Formula, System, Functional, Remark, Result
a free-standing (112) film of 8 cation layers cut from tetragonal (P42/nmc) Hf0.5Zr0.5O2, "indexed on a 3.6 × 3.6 × 5.2 Å cell, Hf and Zr in alternate planes, with 5 H2O taken up on each face per 37 Å² cell", LDA on r²SCAN+rVV10 geometries, "the same calculation in r2SCAN+rVV10 missed its lab check; the film left that phase as it relaxed, and what it became depends on the search; rough, as the bare film leaves this phase", ΔE per adsorbed H2O with respect to the clean film (negative when adsorption is favored) -1.556 eV
free-standing (001) slab of polar orthorhombic (Pca21) ZrO2 with 6 cation layers, "polar axis c, 1×2 cell, with 2 × (OH⁻ added on the positive face and H⁺ added on the negative face) per 53 Å² cell", PBEsol on r²SCAN+rVV10 geometries, "not checked against measurements; rough, as the bare film leaves this phase", "H2O uptake energy of the bare film, normalised to the number of charge pairs placed on its faces (negative if favourable) -1.609 eV"
unsupported 8-cation-layer HfO2 (100) slab cleaved from the tetragonal P42/nmc phase, "indexed on a 3.6 × 3.6 × 5.2 Å cell, with 3 × (O replaced by 2 F) on each face per 37 Å² cell", r²SCAN on r²SCAN+rVV10 geometries, "not checked against measurements; it may have no barrier to the lower form; rough, as the bare film leaves this phase; only metastable", "reaction energy ΔE_r of the pristine film with HF, releasing H2O, per O replaced by 2 F (negative if favourable) -1.753 eV"